Computed values

Nb2Mo3 (R-3m) by r2SCAN -> ΔE_f -0.12 eV atom⁻¹
WZrGe₂ (P-6m2) by PBE (remark: doubtful: it includes the strain energy of another functional's geometry) -> ΔE_f 0.04 eV atom⁻¹
antifluorite diiridium phosphide by PBE -> ΔE_f -0.40 eV atom⁻¹
MoTa₂N₃ (P-6m2) by LDA (remark: doubtful: it includes the strain energy of another functional's geometry) -> ΔE_f -1.25 eV atom⁻¹
RhAgCu2 (P3m1) by PBE -> ΔE_f 0.13 eV atom⁻¹
antiperovskite AlLa₃N by PET-MAD-S 1.6 (machine-learned potential) -> ΔE_f -0.91 eV atom⁻¹
GeSiO₄ (I-4) by RPBE (remark: doubtful: it includes the strain energy of another functional's geometry) -> ΔE_f -1.97 eV atom⁻¹
TlNaSe₂ (R-3m) by r2SCAN+rVV10 -> ΔE_f -0.66 eV atom⁻¹
A15 V3Sn (Pm-3n) by PET-MAD-S 1.6 (machine-learned potential) -> ΔE_f -0.10 eV atom⁻¹; vs measured: formation enthalpy -66.9 kJ/mol (cubic, 298 K)
TiVTa₂C₂ (P3m1) by revPBE -> ΔE_f -0.56 eV atom⁻¹
Zn₃MgF₈ (Immm) by PBEsol -> ΔE_f -2.62 eV atom⁻¹
Al₃InAs₄ (P-43m) by r2SCAN (remark: doubtful: it includes the strain energy of another functional's geometry) -> ΔE_f -0.57 eV atom⁻¹
Mg₃BaS₄ (Pm-3m) by r2SCAN (remark: doubtful: it includes the strain energy of another functional's geometry) -> ΔE_f -1.49 eV atom⁻¹
VGeSi (I4mm) by r2SCAN -> ΔE_f -0.20 eV atom⁻¹
Al₃Cu₂Ir (P4/mmm) by r2SCAN (remark: doubtful: it includes the strain energy of another functional's geometry) -> ΔE_f -0.49 eV atom⁻¹
Sc4BiSb3 (Pm-3m) by PBEsol -> ΔE_f -0.91 eV atom⁻¹